Calculated properties

[r2SCAN-D4/SMD//B3LYP-D4] aqueous cleavage of the Si-N bond of Si(OSi(OH)3)(OH)2-NHSiH3 (a cluster model of nitride with silica on it) by water, extra explicit H2O: 3, medium: pure water, mechanism: associative (remark: this method missed its lab check; in ωB97M-V/SMD it lies below a neighboring minimum, so is no barrier from that side): relative Gibbs energy of TS2 (2 H transfers, 25 °C, separated reactants = 0) = 44.9 kJ mol⁻¹
[PBE0-D3(BJ)/SMD//B3LYP-D4] the aqueous cleavage of the Si-Ge bond of SiH(GeH3)(OH)-GeH3 (a cluster model of SiGe) by water, 3 further explicit waters, in pure water, direct path with no adduct (remark: this method missed its lab check; in ωB97M-V/SMD it lies below a neighboring minimum, so is no barrier from that side): Gibbs energy ΔG of transition state 2 (transfer of hydrogen) relative to the infinitely separated reactants at 25 °C = 57.7 kJ mol⁻¹
[r2SCAN-D4/SMD//B3LYP-D4] Si-O bond-breaking reaction in wet etching of borosilicate glass (modeled as a Si(OH)₃-OB(OH)₂ cluster) by aqueous HF, 3 added explicit waters, c(etchant) = 1 mol/L, along the associative path (remark: this method missed its lab check; in ωB97M-V/SMD it lies below a neighboring minimum, so is no barrier from that side): Gibbs energy ΔG of transition state 2 (transfer of hydrogen) relative to the infinitely separated reactants at 25 °C = 19.1 kJ mol⁻¹, Gibbs free energy of TS3 (Si-O bond cleavage) relative to the separated reactants at 25 °C = 28.2 kJ mol⁻¹
[ωB97M-V/C-PCM//B3LYP-D4] reaction in water in which the HO₂⁻ anion oxidizes the Si–H bond of SiH₂F-H, stepwise oxidative pathway, 1 M etchant, 3 added explicit waters (remark: this method missed its lab check; probably too high, as this functional overestimates saddles with a long O-O bond): G(TS2) − G(separated reactants) for H–O bond making, Si–H and O–O bond breaking and H transfer at 25 °C = 32.5 kJ mol⁻¹
[DLPNO-CCSD(T)/CBS//B3LYP-D4 plus ωB97M-V/SMD solvation] Si–Ge bond cleavage in SiF₃-GeH₃ (a cluster model of SiGe) by OH⁻ in aqueous solution, 3 added explicit waters, c(etchant) = 1 mol/L, along the associative path (remark: this method missed its lab check; in ωB97M-V/SMD it lies below a neighboring minimum, so is no barrier from that side): relative Gibbs energy of TS2 (2 H transfers, 25 °C, separated reactants = 0) = 25.8 kJ mol⁻¹, Gibbs free energy of TS5 (H transfer) relative to the separated reactants at 25 °C = -40.2 kJ mol⁻¹
[r2SCAN-D4/SMD//B3LYP-D4] aqueous cleavage of the B-O bond of B(OH)2-OSi(OH)3 (a cluster model of borosilicate glass) by HF with HCl, 3 more waters included explicitly, 1 mol dm⁻³ etchant with its components already associated, proceeds associatively (remark: this method missed its lab check; in ωB97M-V/SMD it lies below a neighboring minimum, so is no barrier from that side): Gibbs energy ΔG of transition state 2 (transfer of hydrogen) relative to the infinitely separated reactants at 25 °C = 12.6 kJ mol⁻¹
[r2SCAN-D4/SMD//B3LYP-D4] aqueous cleavage of the B-O bond of [B(OH)F2-OSiH3]⁻ (a cluster model of borosilicate glass) by water (helped by H3PO4), explicit solvation by 3 extra waters, 1 molar etchant, dissociative channel (remark: this method missed its lab check; no saddle was found, so a constrained structure stands in for it; in ωB97M-V/SMD it lies below a neighboring minimum, so is no barrier from that side): Gibbs free energy of TS2 (B–O bond formation) relative to the separated reactants at 25 °C = 45.3 kJ mol⁻¹
[ωB97M-V/C-PCM//B3LYP-D4] the aqueous cleavage of the Si-N bond of Si(NH2)3-NHSiF3 (a cluster model of silicon nitride) by water, 3 further explicit waters, in pure water, associative path (remark: this method missed its lab check; in ωB97M-V/SMD it lies below a neighboring minimum, so is no barrier from that side): relative Gibbs energy of TS2 (2 H transfers, 25 °C, separated reactants = 0) = 72.3 kJ mol⁻¹
[ωB97M-V/SMD//B3LYP-D4] aqueous Si–N bond cleavage in Si(NHSiH₃)₃-NH₂ (Si3N4 cluster model) by H2O with the assistance of HF, 3 added explicit waters, c(etchant) = 1 mol/L, along the associative path (remark: this method missed its lab check; in ωB97M-V/SMD it lies below a neighboring minimum, so is no barrier from that side): ΔG of TS2 vs. separated reactants (Si–N cleavage, 25 °C) = 8.9 kJ mol⁻¹
[LC-ωPBE-D3(BJ)/SMD//B3LYP-D4] the aqueous cleavage of the Si-Sb bond of SiH2(OH)-SbH2 (a cluster model of antimony-doped silicon) by OH⁻, 3 further explicit waters, etchant at 1 mol/L, associative path (remark: this method missed its lab check; in ωB97M-V/SMD it lies below a neighboring minimum, so is no barrier from that side): ΔG of TS2 vs. separated reactants (Si–Sb cleavage, 25 °C) = 6.8 kJ mol⁻¹
[LC-ωPBE-D3(BJ)/SMD//B3LYP-D4] Ga-O bond-breaking step in the aqueous H₃PO₄ etching of In, Ga, Zn or Sn oxide (e.g. IGZO or ITO, modeled by the Ga(OH)₂(H₂O)-OSn(OH)₃ cluster), extra explicit waters: 3, etchant: 1 M, path: new group binds to the metal first (remark: this method missed its lab check; no saddle was found, so a constrained structure stands in for it; includes the metal's uptake of water; the metal may hold too few waters; forms with a further bridge, which can be much lower, were left out): ΔG of TS2 vs. separated reactants (Ga–O cleavage, 25 °C) = -52.1 kJ mol⁻¹
[ωB97M-V/C-PCM//B3LYP-D4] splitting of the silicon–oxygen bond in Si(OH)₂F-OH by the joint action of HF and the H₃O⁺ cation in water, 3 more waters included explicitly, 1 mol dm⁻³ etchant with its components already associated, proceeds associatively (remark: this method missed its lab check; in ωB97M-V/SMD it lies below a neighboring minimum, so is no barrier from that side): Gibbs energy ΔG of transition state 2 (transfer of hydrogen) relative to the infinitely separated reactants at 25 °C = 31.2 kJ mol⁻¹
[ωB97M-V/SMD//B3LYP-D4] the aqueous cleavage of the B-O bond of B(OH)F-OSi(OH)3 (a cluster model of borosilicate glass) by HF, 3 further explicit waters, etchant at 1 mol/L, associative path (remark: this method missed its lab check; in ωB97M-V/SMD it lies below a neighboring minimum, so is no barrier from that side): Gibbs energy ΔG of transition state 2 (transfer of hydrogen) relative to the infinitely separated reactants at 25 °C = 5.8 kJ mol⁻¹
[PBE0-D3(BJ)/SMD//B3LYP-D4] aqueous cleavage of the Si-O bond of SiF3-OSO2OH (a cluster model of SiO2 in sulfuric acid) by HF, 3 added explicit waters, c(etchant) = 1 mol/L, along the associative path (remark: this method missed its lab check; no saddle was found, so a constrained structure stands in for it): Gibbs free energy ΔG at 25 °C of the second transition state, in which the Si–O bond breaks and H is transferred, referenced to infinitely separated reactants = -54.4 kJ mol⁻¹
[ωB97M-V/SMD//B3LYP-D4] Si–Ge bond-breaking reaction of the SiGe model cluster SiH₂(GeH₃)-GeH₃ with HF and AcOH in water, 3 more waters included explicitly, 1 mol dm⁻³ etchant with its components already associated, proceeds associatively (remark: this method missed its lab check; in ωB97M-V/SMD it lies below a neighboring minimum, so is no barrier from that side): ΔG of TS2 vs. separated reactants (Si–Ge cleavage, 25 °C) = 87.3 kJ mol⁻¹, G_rel of the 3rd TS (H transfer, T = 25 °C, zero at separated reactants) = 77.1 kJ mol⁻¹
[ωB97M-V/SMD//B3LYP-D4] HF-induced splitting of the Si–N bond in a water-solvated silicon nitride cluster (Si(NHSiH₃)(NH₂)₂-NHSiH₃), 3 added explicit waters, c(etchant) = 1 mol/L, along the associative path (remark: this method missed its lab check; in ωB97M-V/SMD it lies below a neighboring minimum, so is no barrier from that side): relative Gibbs energy of TS2 (2 H transfers, 25 °C, separated reactants = 0) = 17.7 kJ mol⁻¹, G_rel of the 3rd TS (H transfer, T = 25 °C, zero at separated reactants) = 20.1 kJ mol⁻¹, TS4 Gibbs energy ΔG referenced to the separate reactants at 25 °C (Si–N bond rupture) = -6.3 kJ mol⁻¹